Computed values

MnCoPtNi in #47, +4.5% biaxial strain in the (001) plane
functional: DFT-PBE
density of states within about 0.2 eV of the Fermi energy: 1.093 states/eV per atom
avg. Fermi velocity vF: 2.951 10⁵ m/s
spin polarization near the Fermi level: -38.09 %
largest on-site spin moment: 3.344 μB
strain energy: 26.98 meV/atom
mean in-plane stress σ∥ (positive = tensile): 7.515 GPa

CuInO2 in #99
functional: DFT (LDA)
density of states within about 0.2 eV of the Fermi energy: 0.297 states/eV per atom
avg. Fermi velocity vF: 5.634 10⁵ m/s

hcp Cu in P63/mmc, +3% biaxial strain in the (11-20) plane
functional: DFT (r2SCAN)
density of states within about 0.2 eV of the Fermi energy: 0.309 states/eV per atom
avg. Fermi velocity vF: 10.30 10⁵ m/s
strain energy: 16.05 meV/atom
mean in-plane stress σ∥ (positive = tensile): 7.663 GPa

AgAl in P-6m2, +2.4% biaxial strain in the (0001) plane, other dimensions held
functional: r2SCAN+D3(BJ)
density of states within about 0.2 eV of the Fermi energy: 0.234 states/eV per atom
avg. Fermi velocity vF: 10.11 10⁵ m/s
strain energy: 13.06 meV/atom
mean in-plane stress σ∥ (positive = tensile): 5.399 GPa

TiNb2Mo5 in Cm
functional: SCAN
density of states within about 0.2 eV of the Fermi energy: 0.653 states/eV per atom

ZnCdSe2 in #99
functional: rev-vdW-DF2
density of states within about 0.2 eV of the Fermi energy: 0.410 states/eV per atom
avg. Fermi velocity vF: 4.437 10⁵ m/s

HfTi3NbN5 in #160, +1% biaxial strain in the (0001) plane
functional: DFT (r2SCAN)
density of states within about 0.2 eV of the Fermi energy: 0.415 states/eV per atom

AuAgZn2 in #225
functional: revPBE
density of states within about 0.2 eV of the Fermi energy: 0.241 states/eV per atom
avg. Fermi velocity vF: 14.44 10⁵ m/s

MnFeGe in #194, +0.5% biaxial strain in the (0001) plane
functional: LAK
density of states within about 0.2 eV of the Fermi energy: 0.945 states/eV per atom
spin polarization near the Fermi level: -67.41 %
largest on-site spin moment: 3.361 μB

LaIr2 in #227
functional: WC
remark: doubtful
density of states within about 0.2 eV of the Fermi energy: 0.563 states/eV per atom

layered LiNiO2, +2.4% biaxial strain in the (0001) plane
functional: WC
density of states within about 0.2 eV of the Fermi energy: 0.580 states/eV per atom
avg. Fermi velocity vF: 1.563 10⁵ m/s
spin polarization near the Fermi level: 99.95 %
largest on-site spin moment: 0.769 μB

NiCu2Hg in #123
functional: DFT (LDA)
density of states within about 0.2 eV of the Fermi energy: 0.289 states/eV per atom
avg. Fermi velocity vF: 5.859 10⁵ m/s
Hill shear modulus: 63.81 GPa
VRH-averaged elastic modulus E: 171.0 GPa
C11: 230.7 GPa
C12: 160.9 GPa

Be2Ge in #225, +2.25% biaxial strain in the (110) plane, other dimensions held
functional: DFT-PBE
density of states within about 0.2 eV of the Fermi energy: 0.107 states/eV per atom
strain energy: 8.988 meV/atom
mean in-plane stress σ∥ (positive = tensile): 4.760 GPa

Eu2SeTe in R-3m
functional: DFT-PBE
remark: doubtful
density of states within about 0.2 eV of the Fermi energy: 0.632 states/eV per atom
spin polarization near the Fermi level: 85.97 %

LiIn in #227
functional: DFT (r2SCAN)
density of states within about 0.2 eV of the Fermi energy: 0.133 states/eV per atom

YInFe2O6 in #155
functional: DFT-PBEsol
density of states within about 0.2 eV of the Fermi energy: 0.612 states/eV per atom
spin polarization near the Fermi level: -55.50 %
largest on-site spin moment: 2.438 μB